First-principles data

r2SCAN gives an O atom (bonded to 2 In and 1 Ga; 3.41 Å from the defect) at an O vacancy (charge +2; the missing O was bonded to 2 In, 1 Ga and 1 Zn; nearest metals In at 2.1 Å, Zn at 2.3 Å, Ga at 2.5 Å, In at 2.7 Å and In at 3.4 Å) in amorphous 4:2:3 indium-gallium-zinc oxide (remark: such values missed their lab check; a learned potential made the glass) an electric quadrupole coupling constant C_Q of the O-17 nucleus of 3.49 MHz and an electric-field-gradient (EFG) asymmetry η of 0.72.